Calculated properties

| crystal | symmetry | case | expt. | functional | result |
|---|---|---|---|---|---|
| cesium azide | R$\bar{3}$m, no. 166 | - | CsN3 (I4/mcm): density = 3.5 g/cm³ (approximate) | HSE | density 2.578 g/cm³; mean distance to the nearest neighbour 1.688 Å; lattice constant a 4.793 Å; lattice constant c 16.99 Å; mean distance from the Cs site to its 6 nearest neighbours 3.225 Å |
| L12 PtNi$_{3}$ | - | (110)-plane biaxial strain: -2% | - | r²SCAN | density 13.24 g/cm³; mean distance to the nearest neighbour 2.510 Å; shortest distance from Pt to its first shell of neighbours 2.510 Å; longest distance from Pt to its first shell of neighbours 2.612 Å; strain normal to the (110) plane 1.956 % |
| calcium metatantalate | P4/mmm, no. 123 | - | - | GGA-PBEsol | density 6.844 g/cm³; mean distance to the nearest neighbour 2.035 Å; lattice constant a 3.913 Å; lattice constant c 7.890 Å; mean distance from the Ca site to its 12 nearest neighbours 2.687 Å |
| SiPtO$_{4}$ | Cmmm, no. 65 | - | - | r²SCAN | density 8.469 g/cm³; mean distance to the nearest neighbour 1.819 Å; lattice constant a 6.203 Å; lattice constant b 6.236 Å; lattice constant c 2.911 Å; mean distance from the Si site to its 6 nearest neighbours 1.806 Å |
| Ca2Au3Si | Pmm2 | - | - | r²SCAN | density 8.879 g/cm³; mean distance to the nearest neighbour 2.726 Å; lattice constant a 3.708 Å; lattice constant b 4.502 Å; lattice constant c 7.833 Å; mean distance from the Ca site to its 12 nearest neighbours 3.203 Å |
| CoNiTe2O2 | P4mm | - | - | GGA-PBEsol | density 6.473 g/cm³; mean distance to the nearest neighbour 2.090 Å; mean distance from Ni to its 4 nearest neighbours 1.906 Å; mean distance from Co to its 4 nearest neighbours 1.901 Å |
| TaIr4Al5 | P4/mmm | - | - | r²SCAN | density 12.84 g/cm³; mean distance to the nearest neighbour 2.609 Å; lattice constant a 2.960 Å; lattice constant c 16.01 Å; mean distance from the Ta site to its 12 nearest neighbours 2.885 Å |
| LaPt$_{3}$P | P4mm, no. 99 | - | - | GGA-PBEsol | density 14.00 g/cm³; mean distance to the nearest neighbour 2.461 Å; lattice constant a 4.048 Å; lattice constant c 5.466 Å; mean distance from the La site to its 16 nearest neighbours 3.246 Å |